Calculated properties

[DFT-r2SCAN] Ir7Sn [Fm-3m] (remark: doubtful): density of states within about 0.2 eV of the Fermi level = 0.729 states/eV per atom, elastic constant C44 = 208.0 GPa
[DFT-HSE06] body-centered cubic Ti: density of states within about 0.2 eV of the Fermi level = 1.774 states/eV per atom, mean Fermi velocity = 3.672 10⁵ m/s
[MS0] trigonal Al3CoNi [P3m1, trigonal]: density of states within about 0.2 eV of the Fermi level = 0.575 states/eV per atom
[DFT-PBEsol] hexagonal O3ScV [P6_3/mmc, hexagonal]: density of states within about 0.2 eV of the Fermi level = 0.867 states/eV per atom, spin polarisation near the Fermi level = 100 %, largest spin moment on one atom = 1.929 μB
[DFT (LDA)] tetragonal HfInPd2 [P4/mmm, tetragonal], -0.75% uniaxial strain parallel to [100]: density of states within about 0.2 eV of the Fermi level = 0.502 states/eV per atom, mean Fermi velocity = 4.114 10⁵ m/s, energy relative to the unstrained cell = 0.280 meV/atom, uniaxial stress, positive in tension = -0.610 GPa
[DFT-PBEsol] cubic CuPRu [F-43m, cubic], same cell size and shape as RuPtP: density of states within about 0.2 eV of the Fermi level = 0.543 states/eV per atom, mean Fermi velocity = 5.762 10⁵ m/s, shear modulus (Hill average) = 53.39 GPa, Young's modulus (Hill average) = 142.9 GPa, elastic constant C11 = 212.8 GPa, elastic constant C12 = 114.2 GPa
[DFT (LDA)] tetragonal InRu2Y3 [P4/mmm, tetragonal]: density of states within about 0.2 eV of the Fermi level = 0.528 states/eV per atom
[DFT-PBEsol] orthorhombic Al2Co3Cu2Pt [Pmmm, orthorhombic], same cell size and shape as Ir2Co3PtAl2: density of states within about 0.2 eV of the Fermi level = 0.869 states/eV per atom, spin polarisation near the Fermi level = -54.20 %, largest spin moment on one atom = 1.493 μB
[N12] AuNi2VS4 [P-42m]: density of states within about 0.2 eV of the Fermi level = 0.886 states/eV per atom, spin polarisation near the Fermi level = -33.46 %, largest spin moment on one atom = 0.420 μB
[DFT-r2SCAN] monoclinic GeNiSiZr2 [C2/m, monoclinic], under biaxial strain of +2.4% in the (001) plane: density of states within about 0.2 eV of the Fermi level = 0.489 states/eV per atom, energy relative to the unstrained cell = 14.47 meV/atom, mean in-plane stress, positive in tension = 6.039 GPa
[r²SCAN+rVV10] hexagonal InPbSb [P6_3mc, hexagonal], under biaxial strain of -3% in the (0001) plane: density of states within about 0.2 eV of the Fermi level = 0.370 states/eV per atom
[DFT (LDA)] cubic C4Ta3Ti [Pm-3m, cubic]: density of states within about 0.2 eV of the Fermi level = 0.305 states/eV per atom